Computed values

| Formula | Space group | Case | measured | Method | Result |
|---|---|---|---|---|---|
| Al2SeSBr2 | Pm, monoclinic | - | - | PET-OMAD-S+D3(BJ) (machine-learned potential) | modulus of rigidity (Hill average) 14.55 GPa; Hill-averaged Young's modulus 37.56 GPa; highest Γ-point phonon frequency of the simulation cell 489.7 1/cm; Poisson's ratio (Voigt–Reuss–Hill average) 0.291 |
| Tl2K2SeS | Pmc21 | 1 + 1 superlattice | - | PET-OMat-S (machine-learned potential) | modulus of rigidity (Hill average) 6.98 GPa; Hill-averaged Young's modulus 17.81 GPa; highest Γ-point phonon frequency of the simulation cell 182.9 1/cm; Poisson's ratio (Voigt–Reuss–Hill average) 0.277; longitudinal acoustic velocity (polycrystalline average) 2.147 km/s; v_t (polycrystal) 1.193 km/s |
| ordered Sn0.5Ge0.5S2 | P2221, orthorhombic | 2 + 2 superlattice | - | MACE-MPA-0 (machine-learned potential) | modulus of rigidity (Hill average) 11.74 GPa; Hill-averaged Young's modulus 28.90 GPa; Poisson's ratio (Voigt–Reuss–Hill average) 0.231; longitudinal acoustic velocity (polycrystalline average) 3.219 km/s; v_t (polycrystal) 1.903 km/s; Debye temperature (elastic) 208.5 K |
| 2H-SiC | P63mc, hexagonal | - | SiC (phase not stated): shear modulus 168 GPa (298 K); SiC (α (6H), P63mc): Young's modulus 450 GPa | DFT (PBEsol) | modulus of rigidity (Hill average) 184.6 GPa; Hill-averaged Young's modulus 433.7 GPa; elastic tensor component C11 503.5 GPa; elastic tensor component C12 110.3 GPa; elastic tensor component C13 56.36 GPa; elastic tensor component C33 545.2 GPa |
| CrFeNi8 | P4/n, tetragonal | 2 + 2 superlattice | - | MEAM (force field) | modulus of rigidity (Hill average) 76.18 GPa; Hill-averaged Young's modulus 200.8 GPa; Poisson's ratio (Voigt–Reuss–Hill average) 0.318; longitudinal acoustic velocity (polycrystalline average) 5.758 km/s; v_t (polycrystal) 2.975 km/s; Debye temperature (elastic) 444.0 K |
| CdHgSe2 | P-4m2 | 3 + 3 superlattice | - | r2SCAN meta-GGA | modulus of rigidity (Hill average) 14.22 GPa; Hill-averaged Young's modulus 39.04 GPa; Poisson's ratio (Voigt–Reuss–Hill average) 0.372; longitudinal acoustic velocity (polycrystalline average) 3.238 km/s; v_t (polycrystal) 1.460 km/s; Debye temperature (elastic) 159.0 K |
| Ru2Pt3 | R-3m, rhombohedral | - | - | SevenNet-0 (machine-learned potential) | modulus of rigidity (Hill average) 65.33 GPa; Hill-averaged Young's modulus 180.3 GPa; elastic tensor component C11 368.6 GPa; elastic tensor component C12 200.2 GPa; elastic tensor component C13 182.8 GPa; elastic tensor component C33 375.9 GPa |
| Y2Co3RuSi2Ge2 | Pmm2 | 1 + 1 superlattice | - | PET-OMat-S (machine-learned potential) | modulus of rigidity (Hill average) 72.37 GPa; Hill-averaged Young's modulus 183.9 GPa; highest Γ-point phonon frequency of the simulation cell 434.7 1/cm; Poisson's ratio (Voigt–Reuss–Hill average) 0.271; longitudinal acoustic velocity (polycrystalline average) 5.780 km/s; v_t (polycrystal) 3.241 km/s |
| HfZrCN | P-3m1, trigonal | 4 + 4 superlattice | - | PET-OMat-S (machine-learned potential) | modulus of rigidity (Hill average) 151.9 GPa; Hill-averaged Young's modulus 371.1 GPa; Poisson's ratio (Voigt–Reuss–Hill average) 0.221; longitudinal acoustic velocity (polycrystalline average) 6.547 km/s; v_t (polycrystal) 3.917 km/s; Debye temperature (elastic) 557.6 K |
| ZrTiTe2 | P-6m2 | 1 + 1 superlattice | - | PET-MAD-S 1.6 (machine-learned potential) | modulus of rigidity (Hill average) 56.88 GPa; Hill-averaged Young's modulus 141.5 GPa; elastic tensor component C11 134.3 GPa; elastic tensor component C12 54.20 GPa; elastic tensor component C13 67.96 GPa; elastic tensor component C33 198.5 GPa |
| MnCoRu4Sb2 | P4/mmm, tetragonal | 1 + 1 superlattice | - | PET-OMat-S (machine-learned potential) | modulus of rigidity (Hill average) 73.11 GPa; Hill-averaged Young's modulus 192.7 GPa; elastic tensor component C11 287.0 GPa; elastic tensor component C12 96.61 GPa; elastic tensor component C13 145.5 GPa; elastic tensor component C33 239.7 GPa |
| antifluorite Mg2C | - | - | - | DFT (PBEsol) | modulus of rigidity (Hill average) 83.82 GPa; Hill-averaged Young's modulus 194.7 GPa; elastic tensor component C11 286.7 GPa; elastic tensor component C12 0.51 GPa; elastic tensor component C44 57.69 GPa; Poisson's ratio (Voigt–Reuss–Hill average) 0.162 |
| RuSiTe4 | P21/c, monoclinic | 1 + 1 superlattice | - | PET-OMat-S (machine-learned potential) | modulus of rigidity (Hill average) 29.69 GPa; Hill-averaged Young's modulus 76.17 GPa; highest Γ-point phonon frequency of the simulation cell 237.3 1/cm; Poisson's ratio (Voigt–Reuss–Hill average) 0.283; longitudinal acoustic velocity (polycrystalline average) 3.714 km/s; v_t (polycrystal) 2.045 km/s |
| AgAlGaS3Br | Pm, monoclinic | 2 + 2 superlattice | - | PET-OMAD-S (machine-learned potential) | modulus of rigidity (Hill average) 16.17 GPa; Hill-averaged Young's modulus 41.90 GPa; Poisson's ratio (Voigt–Reuss–Hill average) 0.295; longitudinal acoustic velocity (polycrystalline average) 3.777 km/s; v_t (polycrystal) 2.036 km/s; Debye temperature (elastic) 237.4 K |
| Zn4TeSSe2 | P2221 | 2 + 2 superlattice | - | Stillinger-Weber (force field) | modulus of rigidity (Hill average) 33.11 GPa; Hill-averaged Young's modulus 86.97 GPa; Poisson's ratio (Voigt–Reuss–Hill average) 0.314; longitudinal acoustic velocity (polycrystalline average) 4.884 km/s; v_t (polycrystal) 2.546 km/s; Debye temperature (elastic) 295.9 K |
| Ti2AgAu | Pmm2, orthorhombic | 1 + 1 superlattice | - | EAM (force field) | modulus of rigidity (Hill average) 30.01 GPa; Hill-averaged Young's modulus 83.21 GPa; highest Γ-point phonon frequency of the simulation cell 232.6 1/cm; Poisson's ratio (Voigt–Reuss–Hill average) 0.386; longitudinal acoustic velocity (polycrystalline average) 4.161 km/s; v_t (polycrystal) 1.792 km/s |